Simulation summary

DFT (r2SCAN) predicts that Y2HfTi3Ir4 (space group C222) (-0.8% uniaxial deformation along [100]) has a distance from Hf to its farthest first-shell neighbor of 2.613 Å and an avg. transverse strain εT of 0.280 %. DFT (r2SCAN) predicts that HfNi5 (space group Cmmm) (+1.5% biaxial strain in the (100) plane) has a distance from Hf to its farthest first-shell neighbor of 2.651 Å and an out-of-plane strain normal to (100) of -1.829 %. DFT (r2SCAN) predicts that m-hafnium dioxide (at p = 4 GPa) has a distance from Hf to its farthest first-shell neighbor of 2.214 Å and a ΔV/V of -2.104 %. r2SCAN+D3(BJ) predicts that Hf2SnSSe5 (space group Cm) (+3% uniaxial deformation along [010]) has a distance from Hf to its farthest first-shell neighbor of 2.736 Å and an avg. transverse strain εT of -0.724 %. r2SCAN+D3(BJ) gives HfTiSe4 (space group P2/m) (at p = 4 GPa) a distance from Hf to its farthest first-shell neighbor of 2.621 Å and a ΔV/V of -8.676 %. DFT (r2SCAN) predicts that hafnium zirconate (space group I-4m2) (at p = 7.5 GPa) (remark: doubtful: two programs disagree under PBEsol) has a distance from Hf to its farthest first-shell neighbor of 2.094 Å.